Cs4Mg2SnSi (space group #38) by PET-OMat-S (machine-learned potential) → formation energy -0.05 eV/atom
La2Cr4SiGe3C2 (space group I4mm) by r²SCAN → density of states within about 0.4 eV of the Fermi level 0.517 states/eV per atom, spin polarisation near the Fermi level -2.89 %, largest spin moment on one atom 1.739 μB
Ru3Pd3Al2Ga4 (space group #12) by PET-OMAD-S (machine-learned potential) → volume 13.7 Å³/atom
Hf3Zr3CN5 (space group #25), substitutional O on the N site (O(N)) (site 3 of 5), 1 in 10 by r²SCAN → density of states within about 0.4 eV of the Fermi level 0.278 states/eV per atom